wurtzite GaN (P63mc), Fe on Ga's site next to interstitial N, charge 0, spin 2, about Cs symmetry, nucleus: Ga with 4 N at 1.92 to 1.93 Å, 3.34 Å from the atom with the most spin, mean of 2 alike by hybrid DFT (HSE06) -> ⁶⁹Ga nuclear quadrupole coupling eQV_zz/h 17.7 MHz, asymmetry of the EFG tensor 0.46, atomic spin population (Voronoi partitioning) 0.005 electrons, PAW-sphere s spin population of the atom 0.002 electrons, l = 1 component of the spin population in the atom's PAW sphere 0.004 electrons